Computed values

Task: estimate the PBEsol result for ZrAgAl in P-6m2 (-0.75% uniaxial strain along [0001]) (remark: without LO-TO splitting).
Answer: highest Γ-point phonon frequency 311 cm^-1

Q: What does HSE06+D3(BJ) give for monoclinic ThNa2Br5Cl in #8?
A: The directionally averaged hole effective mass (harmonic mean) is 1.207 m_e, the Hill shear modulus is 7.22 GPa, the isotropic Young's modulus in the Voigt–Reuss–Hill (VRH) scheme is 18.51 GPa, the maximum phonon frequency at Γ (simulation cell) is 259.6 cm^-1, the ΔH_mix relative to Na2ThBr6 (P-31m) and Na2ThCl6 (P-31m) is 1.551 meV/atom and the Hill-averaged Poisson ratio is 0.282.

Task: estimate the PBEsol result for trigonal In2Se in #164 (-1.5% biaxial strain in (11-20), no Poisson relaxation).
Answer: min. optical phonon freq. at Γ (imag. as negative) 90.43 cm^-1

Task: estimate the PBEsol result for orthorhombic TiZrMgO5 in #36.
Answer: min. optical phonon freq. at Γ (imag. as negative) 92.89 cm^-1, orientationally averaged electronic relative permittivity ε_r,∞ 4.503 and directionally averaged long-wavelength refractive index 2.122

Q: What does optB88-vdW give for orthorhombic Ca2SrBaSi2 in #31 (remark: doubtful: it includes the strain energy of another functional's geometry)?
A: The formation energy is -0.53 eV atom⁻¹.

Task: estimate the r2SCAN result for cubic Au4PdCa in #216.
Answer: formation energy -0.44 eV atom⁻¹

Q: What does EAM (force field) give for cubic Cu3Ta in #221?
A: The compression modulus is 178 GPa.

Task: estimate the HSE06 result for rhombohedral PdV2N in #160.
Answer: near-Fermi-level density of states (DOS, window half-width ≈ 0.2 eV) 0.421 states/eV per atom and average v_F 4.213 10⁵ m/s

Task: estimate the PBEsol result for Mg2CdZnO4 in P3m1 (remark: without LO-TO splitting).
Answer: highest Γ-point phonon frequency 615 cm^-1

Task: estimate the evGW0@PBEsol result for tetragonal La2SrS2F4 in #139.
Answer: calculated bandgap 3.79 eV

Task: estimate the revTPSS result for tetragonal Pt2RhSc in #123 (+2% axial strain in the [100] direction).
Answer: atomic volume 15.3 Å³ per atom

Q: What does LDA (VWN) give for tetragonal MgCs2H4 in #139?
A: The calculated minimum direct energy gap is 2.911 eV.